Compound, Case, Functional, Remark, "O 1s binding energy shift in the initial-state approximation, relative to the O mean in the pristine film [eV]", Defect-induced initial-state shift in the O 1s binding energy of the same atom [eV]
amorphous InGaZnO4 generated with a cooling rate of 270 K/ps, "O atom (bonded to 1 In, 2 Ga and 1 Zn; 3.00 Å from the defect) at interstitial H (charge -1; as H on metal; nearest metals Ga at 1.6 Å, Zn at 3.0 Å, In at 3.0 Å, Zn at 3.1 Å and Ga at 3.2 Å)", r²SCAN, "not checked against measurements; a learned potential made the glass; usually not the lowest form at this charge; includes a lasting rearrangement of the glass; without the cell's charged background, about 0.2 eV higher per unit of positive charge; with the core hole its sign may differ", 0.55, 0.03